HSE06-D3(BJ)//r2SCAN+rVV10 gives the reaction C3H9OSi* + H* → C3H10OSi at a full inhibitor layer of (dimethylamino)trimethylsilane (bound by SiMe3(NMe2) + H* → SiC3H9* + C2H7N; 3.1 per nm²) on OH-covered m-HfO2(-111) (terminal hydroxyls: 2.3 nm⁻², bridging hydroxyls: 2.3 nm⁻²) (A = 1.31 nm² per cell) (remark: r2SCAN+rVV10 missed its lab check on layers' densities and losses; a lower path may exist) an E_a of 1.09 eV.